Si(100)-(2×1), with one H on each dimer atom, then modified (H replaced by I: 0.8 per nm²), recoil ejection of SiI from the surface, kick along the outward normal to the group SiI as a whole, which has 3 Si-Si bonds to the surface and whose Si lies 2.29 Å below the highest atom, 1.18 nm² cell at 0 K, one trajectory after a recoil of 33.0 eV by r2SCAN molecular dynamics => kinetic energy of the SiI along the normal (at 8.33 fs) 32.02 eV, kinetic energy of the SiI along the normal (at 16.8 fs) 29.87 eV, kinetic energy of the SiI along the normal (at 25.36 fs) 27.76 eV, kinetic energy of the SiI along the normal (at 34.02 fs) 26.39 eV, kinetic energy of the SiI along the normal (at 42.8 fs) 25.40 eV, kinetic energy of the SiI along the normal (at 51.72 fs) 24.54 eV